TiAl3-type Pd<sub>3</sub>In [I4/mmm]; isotropic Eliashberg theory in r2SCAN; superconducting temperature by isotropic Eliashberg theory in r2SCAN 0.0 K
SrHg<sub>3</sub> [P6<sub>3</sub>/mmc]; GGA-PBEsol; logarithmic mean energy of the phonons that couple 3.1 meV; London penetration depth without defects 54 nm; coherence length without defects 193 nm; spread of the superconducting gap over the Fermi surface 31 %; product of λ and the phonons' mean square energy 31 meV²
LiIn<sub>3</sub> [P6<sub>3</sub>/mmc]; r²SCAN; volume 23.2 Å³/atom
Na<sub>7</sub>Li<sub>2</sub>Ca<sub>3</sub>O<sub>4</sub> [P-3m1]; r²SCAN; formation energy -1.48 eV/atom